Computed values

crystal & space group & system & method & (+3/+1) level relative to the valence band maximum [eV] & (+3/+1) level's depth below the conduction band minimum [eV] & (+1/0) level relative to the valence band maximum [eV] & (+1/0) level's depth below the conduction band minimum [eV] & (0/-1) level relative to the valence band maximum [eV] & (0/-1) level's depth below the conduction band minimum [eV] \\
\hline
MgAs2 & I4122 & Sn on As's site & DD-RSH-CAM & 0.31 & 1.28 & 0.57 & 1.01 & 0.83 & 0.75 \\